Crystal & Space group & Case & Functional & Remark & Result \\
\hline
bare RuAl(110) surface & - & surface Al atom (bonded to 6 Ru and 4 Al, and to C of the adsorbate; level with the adsorbate-free surface's top heavy atom) beside reacted Pt(MeCp)Me3 (split into C8H12Pt (on Al and Ru), CH3 (on Al and Ru) and H (on Ru)), coverage 1.00 per nm² & PBEsol ΔSCF on r2SCAN+rVV10 geometries & its lab check passed, but had no case like this; other products may be lower & core-level Al 2p3/2 binding-energy shift (relative to the substrate's own line) 0.58 eV \\
single W adatom on one layer of pseudomorphic Mo on Ru(0001) & - & - & r2SCAN+rVV10 & not checked against measurements; the added element's arrangement is assumed & hopping diffusion barrier in the easiest direction 0.285 eV \\
aqueous [Bi(C2H3N3)(OH)(H2O)6]²⁺ & - & dodecahedral, singlet, ligand bound by 1 ring N, protonated at ring N; ligand, in any protonation state: 1,2,4-triazole & B3LYP-D4/C-PCM with 12 explicit outer waters & - & mean bond length from Bi to the ligand's ring N 2.443 Å; mean bond length from Bi to hydroxide 2.196 Å; mean bond length from Bi to water 2.694 Å; number of hydrogen bonds donated to the outer waters 14; number of hydrogen bonds accepted from the outer waters 8 \\
ZnCl$_2$ adsorbed on hydroxylated wurtzite ZnO(10$\bar{1}$0), with 3.0 terminal OH, 3.0 bridging OH and 3.0 H$_2$O per nm² & - & coverage 0.75 per nm², intact & ωB97M-V//r2SCAN+rVV10 & not checked against measurements; a bond of the surface opens & adsorption energy (negative if bound) -2.15 eV \\
gaseous TeO2Br2 & - & name: dibromodioxotellurium & ωB97M-V//ωB97X-D3(BJ) & - & change in the cation's energy on relaxing from the neutral's geometry -0.63 eV; change in the anion's energy on relaxing from the neutral's geometry -1.19 eV \\
amorphous InGaZnO_x (In/Ga/Zn molar ratio 3/1/2) & - & O atom (bonded to 2 In and 2 Zn; 2.84 Å from the defect) at an O vacancy holding one H (charge +1; as H on metal; the missing O was bonded to 3 In and 1 Zn; nearest metals Zn at 1.7 Å, In at 2.2 Å, In at 2.5 Å, In at 2.6 Å and In at 3.4 Å) & r²SCAN & such values missed their lab check; a learned potential made the glass; includes a lasting rearrangement of the glass; the sign means little, as η is near 1 & quadrupole coupling C_Q of ¹⁷O -1.42 MHz; field-gradient asymmetry η 0.98 \\
B3 aluminum antimonide & - & Ge$_{\mathrm{Al}}$ defect, charge +1, no free-carrier scattering, 1e20 defects/cm³ & HSE06 (partly with r2SCAN force constants) + T-matrix and Boltzmann transport & the same calculation in r2SCAN missed its lab check on dopants that give free carriers; the defect's scattering is probably a little low & lattice thermal conductivity at 300 K (with only the defect's force-constant change) 54.3 W/(m K) \\
aluminum nitride & P6$_3$mc, #186 & Al vacancy at the threading screw (c-type) dislocation, Burgers vector [0001], line along [0001], lowest core structure found, one defect per 10.0 Å of line & r²SCAN & - & distance of its best site from the core's centre (charge +1) 0.5 Å; excess Voronoi volume of its best site in the clean core (charge +1) 11.7 % \\
solid Zn4(OCH2tBu)4(Et)4 & - & molecular crystal, space group P42/n, 2 formula units per primitive cell & PBE0-D4//rev-vdW-DF2 & the same calculation in rev-vdW-DF2 missed its lab check on differences between like compounds; melting and decomposition are ignored; this method overstates metal-organics' vapor pressures, on average over tenfold; a very soft mode may overstate the entropy and pressure & log10 of the vapor pressure in Pa (25 °C) -6.5; log10 of the vapor pressure in Pa (175 °C) 1.9; log10 of the vapor pressure in Pa (225 °C) 3.6; log10 of the vapor pressure in Pa (275 °C) 4.9; sublimation temperature at a vapor pressure of 1 Torr 454 K \\
alpha-quartz SiO2 & P3221 & F on O's site next to interstitial F, charge -1, spin 1/2, about C1 symmetry, nucleus: O with 2 Si at 1.59 to 1.69 Å, 3.95 Å from the atom with the most spin & HSE & this charge is never the stable one & principal ¹⁷O hyperfine value (smallest in size) -3.92 MHz; principal ¹⁷O hyperfine value (middle in size) -4.01 MHz; principal ¹⁷O hyperfine value (largest in size) -7.32 MHz; core-polarization part of the isotropic ¹⁷O hyperfine coupling 0.63 MHz \\
rhombohedral bismuth(III) telluride & R$\bar{3}$m, #166 & Cr$_{\mathrm{i}}$ defect & HSE & - & distance from the Cr atom to its nearest neighbour, Te (charge +2) 2.84 Å; distance from the Cr atom to its nearest neighbour, Te (charge +1) 2.90 Å \\
gaseous SiMe3I & - & name: iodotrimethylsilane & binary-encounter-Bethe (BEB) theory on Hartree-Fock orbitals with an ωB97M-V threshold & not checked against measurements & electron-impact ionization rate coefficient (Maxwellian electrons, kT = 2 eV) 7.6e-16 m³/s; electron-impact ionization rate coefficient (Maxwellian electrons, kT = 3 eV) 5.2e-15 m³/s; electron-impact ionization rate coefficient (Maxwellian electrons, kT = 5 eV) 3e-14 m³/s; electron-impact ionization rate coefficient (Maxwellian electrons, kT = 10 eV) 1.4e-13 m³/s \\
free-standing (10-11) film of 3 cation layers cut from hexagonal (P-3m1) La2O3 & - & indexed on a 3.9 × 3.9 × 6.1 Å cell, bare & r2SCAN+rVV10 & not checked against measurements; the film left that phase as it relaxed, and what it became depends on the search & effective coordination number in cation layer 1 (counted from the face with the higher vacuum level) 5.4; effective coordination number in cation layer 2 (counted from the face with the higher vacuum level) 6.4; effective coordination number in cation layer 3 (counted from the face with the higher vacuum level) 4.3 \\
h-boron nitride & - & P$_{\mathrm{N}}$ defect & r2SCAN+rVV10 with HSE06 band edges & a charge may not be stable; may be too deep; the host's gap may be too narrow & transition level above valence band (-1/-2) 5.49 eV; transition level below conduction band (-1/-2) 0.02 eV \\
hydrogen interstitial (H_i) in low-density amorphous InGaZnO$_4$, density 5.53 g/cc & - & mean over sites & HSE06 (relaxed in HSE06) & a learned potential made the glass; not checked against measurements; the RPA puts such levels lower in energy; some of its traps are shallow in r2SCAN, and may ionise in a larger cell & transition level below conduction band (+1/-1) -0.43 eV; transition level below conduction band (+1/-1, after any downhill hop at each charge) -0.45 eV \\
NH$_3$ overlayer on ZrSi$_2$(021) (Si termination, c < a < b) & - & 0.92 nm² cell & r2SCAN+rVV10//rev-vdW-DF2 & not checked against measurements & mean adsorption energy per adsorbate (negative if bound) (1.1 per nm²) -1.02 eV; mean adsorption energy per adsorbate (negative if bound) (2.2 per nm²) -0.92 eV; mean adsorption energy per adsorbate (negative if bound) (3.3 per nm²) -0.82 eV; mean adsorption energy per adsorbate (negative if bound) (4.4 per nm²) -0.74 eV; mean adsorption energy per adsorbate (negative if bound) (5.5 per nm²) -0.64 eV; mean adsorption energy per adsorbate (negative if bound) (6.6 per nm²) -0.56 eV \\